We ran r2SCAN on Fe2VAl [I4/mmm] and found that its E<sub>form</sub> is -0.24 eV/atom.
We ran HSEsol on triclinic PbCu<sub>16</sub>Be<sub>7</sub>Ge<sub>7</sub>SiTe<sub>32</sub> [P1] and found that its volume per atom is 25.4 Å3/atom.
When cubic Mn<sub>3</sub>Zn<sub>3</sub>B [Fd-3m] is calculated with r2SCAN, the volume per atom is 12.9 Å3/atom.
We ran r2SCAN on the (0001) surface of RbNb3Mo2O14 [R-3m] and found that its surface energy is 0.24 J/m2.
We ran r2SCAN on orthorhombic Sr<sub>3</sub>Si<sub>4</sub>Se [Pnma] and found that its crystal density is 3.43 g/cm³, its formation energy ΔE<sub>cp</sub> relative to the most competing phases is 47 meV/atom and its E<sub>coh</sub> is 4.19 eV/atom.
We ran r2SCAN on monoclinic Nb<sub>7</sub>VN<sub>12</sub> [Pm] and found that its elastic shear modulus is 166 GPa and its Young's modulus (Y) is 424 GPa.
We ran r2SCAN on LiTaO2 [P63/mmc] and found that its K<sub>0</sub> is 169 GPa.
When Bi8Ga14TiRuO36 [P2] is calculated with r²SCANh, the calculated band gap in the presence of spin-orbit coupling is 1.24 eV and the formation energy ΔE<sub>cp</sub> relative to the most competing phases is 28 meV/atom.
When the (011) surface plane of monoclinic NiIrGe<sub>2</sub> [P2<sub>1</sub>/m] (sites: 2) is calculated with RPA, on RPBE's structures, the H adsorption energy (RPA) is -0.30 eV.
When triclinic Ga<sub>7</sub>Ti<sub>8</sub>IrO<sub>28</sub> [P1] is calculated with HSE06, the calculated bandgap energy is 3.21 eV.
When the (101) surface plane of orthorhombic TbPtGa [Pnma] is calculated with RPBE, the C adsorption energy (RPBE) is 2.37 eV.
We ran r2SCAN on orthorhombic WNiPt [Pmmn] and found that its E<sub>form</sub> is -0.17 eV/atom.